Computed values

According to LDA, In4GaSb5 (R3m) (at 6 GPa) (remark: doubtful) has a near-Fermi-level density of states (DOS, window half-width ≈ 0.2 eV) of 0.019 states/eV per atom.

At the PBEsol level, WSiC₂ (P3m1) shows a near-Fermi-level density of states (DOS, window half-width ≈ 0.2 eV) of 0.348 states/eV per atom.

At the rev-vdW-DF2 level, Ge₂InSbTe₅ (P3m1) (under uniaxial strain of +1.6% in the [11̄00] direction) shows a near-Fermi-level density of states (DOS, window half-width ≈ 0.2 eV) of 0.325 states/eV per atom, an elastic strain energy of 1.065 meV per atom and a uniaxial stress σ (positive in tension) of 0.690 GPa.

At the r²SCAN level, Ag₅CuBi₂ (Pmm2) shows a near-Fermi-level density of states (DOS, window half-width ≈ 0.2 eV) of 0.333 states/eV per atom.

According to PBE, Ru₂RhPt (P3m1) (remark: doubtful: the k-mesh, or the interpolation on it, may be too coarse) has a near-Fermi-level density of states (DOS, window half-width ≈ 0.2 eV) of 1.231 states/eV per atom.

According to rev-vdW-DF2, ScGe₂InTe₅ (P3m1) (external pressure of 2 GPa) has a near-Fermi-level density of states (DOS, window half-width ≈ 0.2 eV) of 0.427 states/eV per atom.

At the SCAN level, Ru₂PdNiSi₄ (Pm) (remark: doubtful) shows a near-Fermi-level density of states (DOS, window half-width ≈ 0.2 eV) of 0.161 states/eV per atom.

At the SCAN level, TiTaCo₆ (P4/mmm) (+3.6% strain along the [100] axis, no transverse cell relaxation) shows a near-Fermi-level density of states (DOS, window half-width ≈ 0.2 eV) of 0.717 states/eV per atom.